formula; system; theory; Q_Bader(Ta), q = +4 [e]; Q_Bader(Ta), q = +3 [e]; Q_Bader(Ta), q = +2 [e]; Q_Bader(Ta), q = +1 [e]; Q_Bader(Ta), q = 0 [e]; Q_Bader(Ta), q = -1 [e]
beta-Si3N4; Ta interstitial (Ta_{i}); r²SCAN; 2.22; 1.93; 1.44; 1.04; 0.69; 0.32